DFT results

formula & space group & case & method & remark & result \\
\hline
β-trisilicon tetranitride & - & aluminum substitutional on silicon paired with a nitrogen-site vacancy (Al(Si)–V(N)), on the N site with 3 Si neighbours at a mean 1.74 Å, net spin 1 μB at charge -1 and 0 μB at charge -2 & DD-r2SCAN & the pair isn't bound at some charges; such values missed their lab check & emission FWHM at 0 K for electron capture in charge state -1 0.60 eV; emission linewidth at 0 K for hole capture by the -2 charge state 0.60 eV \\
InGaZnO4 (indium gallium zinc oxide) & P2/m & nitrogen substitutional on oxygen paired with a silicon substitutional on gallium (N(O)–Si(Ga)), with its cations ordered, on the O site with 2 Ga + 2 Zn neighbours at a mean 2.03 Å, net spin 1 μB at charge +1 and 0 μB at charge 0 & HISS & such values missed their lab check & emission linewidth at 0 K for hole capture by the 0 charge state 0.47 eV \\